Calculated properties

r2SCAN meta-GGA gives Zn15Hf16OsO48 (R3) an E$_{f}$ of -2.8 eV/atom. r²SCAN+rVV10 gives the Sn$_{2}$BaTeSe$_{2}$ (01$\bar{1}$2) surface (No. 164) an E$_{vac}$ − E$_{VBM}$ of 4.0 eV.